DFT results

At the PET-MAD-S 1.6 (machine-learned potential) level, rhombohedral ordered Cs₀.₅Rb₀.₅F (space group R-3m) shows a heat of formation of -2.88 eV per atom. At the SevenNet-0 (machine-learned potential) level, tetragonal Pb₃ZrTi₂O₉ (space group P4mm) shows a heat of formation of -2.38 eV per atom.